Simulation summary

Calculations on the reaction Ru(C6H6)(chd) → Ru(chd)* + C6H6* (and then C6H6 leaves to the gas; Ru(C6H6)(chd) = (benzene)(1,3-cyclohexadiene)ruthenium) on bare TiN(100) surface (1.16 nm² periodic slab model) with RPBE//r²SCAN+rVV10 (remark: r2SCAN+rVV10 missed its lab check on barriers; a higher saddle may lie on the way; the adsorbed molecule has a nearly broken bond) yield an energy barrier with respect to the adsorbed state of 0.32 eV.
With r²SCAN+rVV10, we obtain for the reaction O-H* + SiMe3(NMe2) → O-SiMe3* + HNMe2 (SiMe3(NMe2) = (dimethylamino)trimethylsilane) on hydroxylated rutile SnO2(110), with 4.7 terminal OH and 4.7 bridging OH per nm² (1.29 nm² cell) (remark: this method missed its lab check on barriers; a lower path may exist; a lower, reacted state exists; sensitive to the slab's thickness) an energy barrier with respect to the adsorbed state of 0.72 eV.
Calculations on the reaction O-Sn(NMe2)3* + H2O → O-Sn(NMe2)2(OH)* + HNMe2 (co-reactant's ligand exchange; following O-H* + Sn(NMe2)4 → O-Sn(NMe2)3* + HNMe2; the grafted Sn is bonded to one O of the surface) on hydroxylated (101) surface of α-cristobalite SiO2, 4.9 OH nm⁻², all single silanols (1.63 nm² simulation cell) with HSE06-D3(BJ)//r²SCAN+rVV10 (remark: r2SCAN+rVV10 missed its lab check on barriers; a barrierless path may exist; a lower path may exist) yield an activation energy with respect to the adsorbed reactant of 0.32 eV, a transition-state energy relative to the separated reactants of -0.41 eV, a reverse barrier from the adsorbed products of 0.28 eV and an overall reaction barrier, maximum energy rise from any state to a subsequent state, including product desorption of 0.68 eV.
With r²SCAN+rVV10, we obtain for the ligand transfer F* + HCOOH → HCOO* + HF, which hands HCOO to a top Zn atom (originally bonded to 4 F and 1 O) on fluorinated ZnO(10-10) in the wurtzite structure, 11.9×10¹⁴ F/cm² (in-plane supercell area: 1.34 nm2) (remark: this method missed its lab check on barriers; a lower path may exist; the surface is metastable, as it has a lower form) a reaction barrier with respect to the adsorbed reactant of 0.52 eV, a transition-state energy relative to the separated reactants of -0.67 eV, a reverse barrier from the adsorbed products of 0.08 eV and an overall activation energy with desorption included, taken as the largest climb from any state to a later one of 0.98 eV.
With ωB97M-V//r²SCAN+rVV10, we obtain for the etch step (*Si)SiF3 + H2O(g) → *SiH + SiF3(OH)(g) (H2O breaking the last Si-Si back bond; once the site has reacted with 2 HF) on Si(100)-(2×1) surface with every surface dimer terminated by one H per atom (in-plane supercell area: 1.18 nm2) (remark: r2SCAN+rVV10 missed its lab check on barriers) a reaction barrier with respect to the adsorbed reactant of 1.63 eV, a transition-state energy relative to the separated reactants of 1.36 eV, a reverse barrier from the adsorbed products of 2.87 eV and an overall activation energy with desorption included, taken as the largest climb from any state to a later one of 1.63 eV.
With HSE06-D3(BJ)//r²SCAN+rVV10, we obtain for the reaction N-H* + Mo(C6H6)2 → N-Mo(C6H6)(C6H6·H)* on amorphous Si3N4 with 4.3 NH2 and 4.3 NH per nm² (1.16 nm² cell) (remark: r2SCAN+rVV10 missed its lab check on barriers; a lower path may exist; an approximate top, which may be no true saddle; its edge-sharing tetrahedra may be unusually reactive; one patch of a glass that a learned potential made; the slab has a lower form) an energy barrier with respect to the adsorbed state of 1.96 eV.
With r²SCAN+rVV10, we obtain for the reaction H* + H* → H2(g) (recombinative desorption) at the two atoms of one dimer (Si-H and Si-H) on otherwise clean Si(001)-2×1, with one Ga atom just under the site (2.36 nm² cell) (remark: this method missed its lab check on barriers) an activation energy of 2.53 eV and a reverse barrier from the adsorbed products of 0.53 eV.
With r²SCAN+rVV10, we obtain for the reaction C5H13O3Si* + H* → C5H14O3Si at a full inhibitor layer of trimethoxy(propyl)silane (bound by Si(nPr)(OMe)3 + H* → SiC5H13O2* + CH4O; 2.5 per nm²) on a-HfO2 (6.7 OH/nm²) (1.19 nm² periodic slab model) (remark: this method missed its lab check on layers' densities and losses; a higher saddle may lie on the way; one patch of a glass that a learned potential made) an activation barrier of 1.17 eV.
With ωB97M-V//r²SCAN+rVV10 with a CCSD(T) cluster correction, we obtain for the reaction PH3(g) + Cl* → PH2* + HCl(g) (exchange with a surface group; the two bonds swap partners) at a surface Ge atom next to Si on Cl-covered Si(001)-2×1 (2.36 nm² cell) (remark: not checked against measurements) an activation energy with respect to the adsorbed reactant of 0.81 eV, a transition-state energy relative to the separated reactants of 0.66 eV and a reverse activation barrier with an intermediate as starting state of 0.42 eV.
Calculations on the reaction O-H* + Ru(dmbd)(CO)3 → O-Ru(CO)3(dmbd·H)* (Ru(dmbd)(CO)3 = tricarbonyl(2,3-dimethylbutadiene)ruthenium) on a-Al2O3 (7.2 OH/nm²) (1.11 nm² periodic slab model) with rev-vdW-DF2//r²SCAN+rVV10 (remark: r2SCAN+rVV10 missed its lab check on barriers; a lower path may exist; one patch of a glass that a learned potential made; the slab has a lower form) yield an energy barrier with respect to the adsorbed state of 1.26 eV and a transition-state energy relative to the separated reactants of 0.41 eV.
Calculations on the reaction N2(g) → N2* (addition to dangling bonds; one N atom bonds to each site) at two neighbouring atoms of a step's edge (bare C and bare C) on otherwise H-covered 4H-SiC(0001) with bilayer steps (2.62 nm² cell) with RPBE//r²SCAN+rVV10 (remark: r2SCAN+rVV10 missed its lab check on barriers; a spin crossing wasn't calculated; its electronic state is in doubt) yield an activation energy with respect to the adsorbed reactant of 1.29 eV, a transition-state energy relative to the separated reactants of 1.35 eV, a reverse activation barrier with an intermediate as starting state of 0.77 eV and an overall energy barrier (largest rise from any state to a later one) of 1.35 eV.
Calculations on the etch step *Al + *NH + HCl(g) + H2O(g) → *Al-Cl + *NH-H + H2O(g) (HCl splitting its H-Cl bond over Al and NH, with H2O as the proton's relay) on AlN(10-10) with each surface Al terminated by one F and each surface N by one H (lateral cell size: 0.93 nm²) with HSE06-D3(BJ)//r²SCAN+rVV10 (remark: not checked against measurements) yield a reaction barrier measured from the adsorbed initial state of 2.23 eV, a transition-state energy relative to the separated reactants of 1.16 eV and a reverse barrier from the adsorbed products of 0.20 eV.
With optB88-vdW//r²SCAN+rVV10, we obtain for the reaction [C6H6N]* + MoCl5 → Cl* + [C6H6N]MoCl4 at a full inhibitor layer of aniline (bound by aniline → C6H6N* + H*; 4.5 per nm²) on bare C54-TiSi2(001) slab (1.57 nm² periodic slab model) (remark: not checked against measurements; from a constrained structure, not a true saddle; the adsorbed precursor is ionized, so this holds only at about one per cell; the slab has a lower form) an energy barrier with respect to the adsorbed state of 2.06 eV.
Calculations on the reaction Ti-O + H2O → Ti-OH + H-O of one molecule with one Ti-O bond in SrTiO3 in the amorphous state (Ti–O scission at a site chosen as representative, 1.87 Å bond, target Ti bound to 4 O, leaving-group O shared by 2 Ti and 2 Sr at 89°, 91° and 136° to the cleaved bond) with PBE0-D3(BJ) on r²SCAN+rVV10 geometries (remark: barely checked against measurements; a learned potential made the glass; other bonds change too; probably about 0.2 eV too low, to judge by coupled cluster on molecules; the search is unsure in glasses with a metal; includes the molecule's move from another atom, where it may react more easily; leaves out any barrier to the bond's final parting; a higher saddle may lie on the way) yield an activation energy relative to the molecule's lowest-energy state next to the bond of 0.46 eV.